r2SCAN on r2SCAN+rVV10 geometries gives a surface Cu atom (bonded to 9 Cu, and to C of the adsorbate; 0.2 Å above the adsorbate-free surface's top heavy atom; one of 2 alike) beside intact adsorbed tricarbonyl(1,3-cyclohexadiene)ruthenium on bare Cu(111) (coverage 1.14 per nm²) (remark: partly dissociated, with a bond stretched by over 18%; at best metastable, as a reacted form is lower) a Bader charge of Cu (ground state) of 0.11 e, a Bader charge of Cu (with the core hole, counting its charge) of 0.58 e and a range of the initial-state Cu 2p3/2 shifts over the like atoms (highest less lowest) of 0.06 eV.
r2SCAN (VASP) gives interstitial Cu at the triple Shockley stacking fault (5,3) on (0001) in SiC (P63mc) (4H polytype, Zhdanov numbers counted towards the Si face, charge +1) a Bader charge of Cu (on the lowest site near the fault's middle) of 0.3 e and a shortest Cu-C distance (on the lowest site near the fault's middle) of 1.966 Å.
r2SCAN predicts that Cu migration by the vacancy mechanism in AuAl2 (Fm-3m) (on Al's site, paired with a vacancy of Al) has a Bader charge of Cu (at the transition state) of 0.07 e, a magnetic moment of Cu (at the transition state) of 0 μB, a relaxation volume (at the transition state) of -1.4 Å³, a shortest Cu-Au distance (at the transition state) of 2.64 Å and a shortest Cu-Al distance (at the transition state) of 2.87 Å.